HSE06 run on Hf3SiO8 (space group P2/m, #10) finished: calculated direct gap Eg,dir = 4.691 eV
HSE06@PBE run on As2Se3, ultrathin sheet, uniaxially strained by -1.6% along a shortest lattice vector finished: calculated direct gap Eg,dir = 2.330 eV
LDA (VWN) run on In2AlAs3 (space group I-4m2) (remark: doubtful: the gap is so narrow that the bands may be crossed or inverted) finished: calculated direct gap Eg,dir = 0.084 eV
r²SCAN+D3(BJ) run on MgZnSe2 (space group P3m1, #156) finished: calculated direct gap Eg,dir = 2.309 eV
PBEsol run on GeSi5N8 (space group I-4, #82) finished: calculated direct gap Eg,dir = 3.767 eV
PBEsol run on cubic HfO2 (space group Fm-3m, #225) finished: calculated direct gap Eg,dir = 3.747 eV [expt.: HfO2 (phase not stated): smallest direct gap 5.9 eV]
PW91 run on In2Au2O3S3 (space group C2, #5) finished: calculated direct gap Eg,dir = 0.941 eV
HSE06 run on sinoite (Si2N2O), under uniaxial strain of +2% in the [100] direction, other dimensions fixed finished: calculated direct gap Eg,dir = 6.209 eV
LAK run on Li2SbNbO6 (space group P4/m, #83) finished: calculated direct gap Eg,dir = 3.329 eV
PBE run on Sc2TaNbO8 (space group P2, #3), +6.75% shear deformation between [010] and [100] finished: calculated direct gap Eg,dir = 3.759 eV
HSE06@PBE run on AgSbO2 (space group P4mm, #99) finished: calculated direct gap Eg,dir = 2.369 eV
PBE run on zinc-blende InP (space group F-43m) finished: calculated direct gap Eg,dir = 0.441 eV [expt.: band gap 1.35 eV (sphalerite, at Γ)]